Calculated properties

hybrid DFT (HSE06) predicts that Ag1 Ba1 Na1 Se2 (space group Cmme, orthorhombic) (in the unit cell of BaAgCuSe2) has an electron band mass of 0.19 m_0.
PET-OMat-S (machine-learned potential) predicts that Ge3 Pt1 Sr1 (space group I4mm, tetragonal) has a heat of formation of -0.6 eV/atom.
r2SCAN+rVV10 gives Cr1 Se4 Zr1 (space group P2/m, monoclinic) a net magnetic moment μ of 0.4 μB/atom.
rev-vdW-DF2 predicts that Pt1 S4 W1 (space group R-3m, rhombohedral) has a heat of formation of -0.5 eV/atom.
DFT (PBEsol) gives As2 C1 Sc4 (space group I4/mmm, tetragonal) a K0 of 98 GPa.
DFT (PBEsol) gives W3MoO12 (space group I4mm) a V/N of 14 Å³ per atom.
DFT (r2SCAN) gives Cs2 F5 Mn1 (space group P4/mmm, tetragonal) (biaxially strained by +1.5% in the (001) plane, cell otherwise fixed) (remark: not the ground state) a maximum local spin moment of 3.303 μB.
hybrid DFT (HSE06) predicts that CuGaSi2O6 (space group R3) (at 5 GPa) has a computed minimum direct energy gap of 2.917 eV.
DFT-LDA gives As2 Fe2 O7 (space group P21/c, monoclinic) (in the unit cell of Fe2P2O7) a net magnetic moment μ of 0.7 μB/atom.
DFT (r2SCAN) predicts that Al2 Co1 Pt2 (space group I4/mmm, tetragonal) (in the unit cell of Ru2CoAl2) has a DOS near EF (about ±0.2 eV) of 0.506 states/eV per atom, a spin polarization around the Fermi energy of -45.21 % and a maximum local spin moment of 1.967 μB.
DFT (r2SCAN) predicts that C3 Si2 Ti1 (space group P3m1, trigonal) (under an applied pressure of 6 GPa) has a unit-cell edge length a of 3.117 angstrom, a cell parameter along the c axis of 15.57 angstrom, a mass density of 3.552 g/cm³, an avg. NN distance rNN of 1.901 angstrom and a Ti-site bond length averaged over the 4 nearest neighbours of 1.984 angstrom.
DFT (r2SCAN) gives Hg1 Pb3 Se2 Te2 (space group Cmmm, orthorhombic) (-1.2% (010) biaxial strain) a V/N of 30 Å³ per atom.